Computed values

HISS gives Co2PdSe4 (space group No. 12) a N(E) within ~0.4 eV of E_F of 0.244 states/eV per atom and a ΔH_mix relative to Pd3Se4 (C2/m) and Co3Se4 (C2/m) of 107.6 meV atom⁻¹.
r2SCAN+rVV10 predicts that a platinum atom occupying a copper lattice site (9-fold site) in Sc3Cu4Sn2 (space group No. 157) (1 in 12) has a N(E) within ~0.4 eV of E_F of 0.552 states/eV per atom.
DFT (LDA) gives an iron atom occupying a nickel lattice site (next to 9 Ni and 3 Pt) in Pt3Ni5 (space group No. 12) (1 in 15) a N(E) within ~0.4 eV of E_F of 1.449 states/eV per atom, a degree of spin polarisation around E_F of -45.85 %, a total spin magnetic moment of the cell of 14.55 μ_B and a largest atomic spin magnetic moment of 2.851 μ_B.
SG4 gives Ag5Au3CuSn2 (space group No. 8) a N(E) within ~0.4 eV of E_F of 0.330 states/eV per atom.
DFT-PBEsol predicts that a gallium atom occupying a tin lattice site in Mg3Au4Sn (space group No. 229) (1 in 4) has a N(E) within ~0.4 eV of E_F of 0.289 states/eV per atom.
DFT-PBEsol gives AgAu3In (space group C2/c) a N(E) within ~0.4 eV of E_F of 0.293 states/eV per atom.
DFT-PBEsol gives an indium atom occupying a molybdenum lattice site in MoP (space group No. 156) (1 in 18) a N(E) within ~0.4 eV of E_F of 0.393 states/eV per atom.
SOGGA gives La substituting for Ba in BaPtBi (space group P-6m2) (1 in 8) a N(E) within ~0.4 eV of E_F of 0.574 states/eV per atom.
DFT-PBEsol gives Nb substituting for Ti in TiRhCu4 (space group F-43m) (1 in 4) a N(E) within ~0.4 eV of E_F of 0.578 states/eV per atom.
HSE12 predicts that chi-WCo3 (remark: doubtful: the cells may be in different spin or electronic states, so their differences needn't come from the stated change) has a N(E) within ~0.4 eV of E_F of 0.429 states/eV per atom, a degree of spin polarisation around E_F of 6.78 % and a largest atomic spin magnetic moment of 1.563 μ_B.
hybrid DFT (HSE06) predicts that MnRh3Ga2 (space group P2/m) has a N(E) within ~0.4 eV of E_F of 0.165 states/eV per atom, a degree of spin polarisation around E_F of -2.72 % and a largest atomic spin magnetic moment of 4.286 μ_B.
DFT (LDA) predicts that neutral germanium on the scandium site (next to 1 As, 2 Ge and 3 Te) in Sc4GeAsTe2 (space group No. 10) (32-atom cell) has a N(E) within ~0.4 eV of E_F of 0.321 states/eV per atom.